Task: estimate the DFT (PBEsol) result for MoAu4 in R-3m.
Answer: volume 17 Å³/atom

Q: What does GFN1-xTB (tight binding) give for SnGe7C4 in P3m1 (+0.5% [11-20] uniaxial strain)?
A: The volume is 17 Å³/atom.

Q: What does WC give for CsNaHgTe2 in I-4m2?
A: The mean electron mass is 0.08 m_e.

Q: What does AM05 give for HfPbGe2O8 in P2/m (cell parameters taken from HfSnGe2O8)?
A: The calculated band gap is 0.9 eV.

Task: estimate the r²SCAN+D3(BJ) result for La4PSbBi2 in P2/m.
Answer: density of states within about 0.4 eV of the Fermi level 0.155 states/eV per atom

Q: What does PET-MAD-S 1.6 (machine-learned potential) give for CsRbSe in F-43m?
A: The lowest optical phonon at the zone centre (negative if imaginary) is 64.92 cm⁻¹, the mean lattice thermal conductivity at 300 K is 1.135 W/(m K) and the mean lattice thermal conductivity at 300 K with a single isotope of each element is 1.137 W/(m K).

Task: estimate the r2SCAN meta-GGA result for baddeleyite-type HfO2 (+4.5% [100]/[010] shear strain).
Answer: energy relative to the unstrained cell 10.31 meV/atom and shear stress 6.334 GPa

Q: What does DFT (PBEsol) give for MgCd2ZnSe4 in R3m?
A: The energy of formation is -0.7 eV/atom.